Task: estimate the rVV10 result for ZrNb2TaS8 in P3m1 (remark: doubtful: two programs disagree under rVV10).
Answer: density of states within about 0.4 eV of the Fermi energy 0.585 states/eV per atom

Task: estimate the DFT-PBEsol result for GaAl2BAs4 in Pmm2.
Answer: lowest zone-centre optic mode frequency (negative when imaginary) 69.33 cm⁻¹